Calculated properties

YPSe3S (P-1), Zr on Y's site by r²SCAN+rVV10 with HSE06 band edges => number of unpaired electrons in the +1 charge state 0.00, number of unpaired electrons in the 0 charge state 1, number of unpaired electrons in the -1 charge state 0.00
Sr6SnO8 (Fm-3m), O vacancy, 24e Wyckoff site, (x, y, z) = (0.21, 0, 0) by r²SCAN with HSE06 band edges (remark: further charges may be stable) => number of unpaired electrons in the +2 charge state 0.00, number of unpaired electrons in the +1 charge state 1, number of unpaired electrons in the 0 charge state 0.00
Al2SbAs (P-4m2), interstitial As by r²SCAN+rVV10 with HSE06 band edges => number of unpaired electrons in the +2 charge state 1, number of unpaired electrons in the +1 charge state 0.00, number of unpaired electrons in the 0 charge state 1, number of unpaired electrons in the -1 charge state 0.00
pseudobrookite-type magnesium dititanate, interstitial Mg by r²SCAN with HSE06 band edges (remark: further charges may be stable) => number of unpaired electrons in the +2 charge state 0.00, number of unpaired electrons in the +1 charge state 1
BaNbSbO6 (P-31c), Sb vacancy by r²SCAN with HSE06 band edges => number of unpaired electrons in the +1 charge state 0.00, number of unpaired electrons in the 0 charge state 1, number of unpaired electrons in the -1 charge state 0.00, number of unpaired electrons in the -2 charge state 1, number of unpaired electrons in the -3 charge state 0.00, number of unpaired electrons in the -5 charge state 0.00
chalcopyrite lithium aluminum ditelluride, Li vacancy by r²SCAN+rVV10 with HSE06 band edges (remark: further charges may be stable) => number of unpaired electrons in the 0 charge state 1, number of unpaired electrons in the -1 charge state 0.00
stannite CuZn2InS4, Cu-on-Zn antisite by r²SCAN with HSE06 band edges => number of unpaired electrons in the 0 charge state 1, number of unpaired electrons in the -1 charge state 0.00
Sr2CuGaO3S (P4/nmm), Mn replacing Cu by r²SCAN with HSE06 band edges (remark: further charges may be stable) => number of unpaired electrons in the +1 charge state 5